{"formula": "potassium aluminum molybdate", "sg": "P-3m1", "xc": "HSE06", "computed direct gap Eg^dir [eV]": 5.42, "bandgap calculated with spin–orbit coupling (SOC) [eV]": 5.41}
{"formula": "Cu3K7O8", "sg": "P-1", "xc": "r²SCAN", "computed direct gap Eg^dir [eV]": 1.39}
{"formula": "sodium tin bromide", "sg": "Cmc21", "xc": "HSE06", "computed direct gap Eg^dir [eV]": 3.18, "bandgap calculated with spin–orbit coupling (SOC) [eV]": 2.89, "computed Eg^dir (with SOC) [eV]": 3.05}
{"formula": "Mg2NbPt3Sb3", "sg": "Cc", "xc": "HSE06", "computed direct gap Eg^dir [eV]": 0.76, "bandgap calculated with spin–orbit coupling (SOC) [eV]": 0.64, "computed Eg^dir (with SOC) [eV]": 0.64}
{"formula": "VGaMgO4", "sg": "P41", "xc": "HSE06", "computed direct gap Eg^dir [eV]": 3.25}
{"formula": "GdCm(PO4)2", "sg": "I-4m2", "xc": "r²SCAN", "computed direct gap Eg^dir [eV]": 4.17}
{"formula": "niobium oxyphosphate", "sg": "Cc", "xc": "HSE06", "computed direct gap Eg^dir [eV]": 4.96, "bandgap calculated with spin–orbit coupling (SOC) [eV]": 4.82}
{"formula": "MnK3N3", "sg": "C2/m", "xc": "HSE06", "computed direct gap Eg^dir [eV]": 2.38, "bandgap calculated with spin–orbit coupling (SOC) [eV]": 2.36}
{"formula": "ScLuS2Cl2", "sg": "Pmm2", "xc": "HSE06", "computed direct gap Eg^dir [eV]": 3.31, "bandgap calculated with spin–orbit coupling (SOC) [eV]": 3.18}
{"formula": "Rb2Sr2C3O9", "sg": "I213", "xc": "HSE06", "computed direct gap Eg^dir [eV]": 6.53, "bandgap calculated with spin–orbit coupling (SOC) [eV]": 6.47}
{"formula": "U2S3I2", "sg": "C2/m", "xc": "HSE06", "computed direct gap Eg^dir [eV]": 1.47}
{"formula": "FeMg4O5", "sg": "P-1", "xc": "HSE06", "computed direct gap Eg^dir [eV]": 3.58}
{"formula": "molybdenum(III) metaphosphate", "sg": "Cc", "xc": "r2SCAN+U", "computed direct gap Eg^dir [eV]": 4.57}
{"formula": "NpRhYO6", "sg": "P-31c", "xc": "r²SCAN", "computed direct gap Eg^dir [eV]": 1.66, "bandgap calculated with spin–orbit coupling (SOC) [eV]": 1.41}
{"formula": "Fe3LiO4", "sg": "P-1", "xc": "r2SCAN+U", "computed direct gap Eg^dir [eV]": 1.00}
{"formula": "PuEr3Rb3S8", "sg": "R-3m", "xc": "HSE06", "remark": "4f levels left out", "computed direct gap Eg^dir [eV]": 2.12}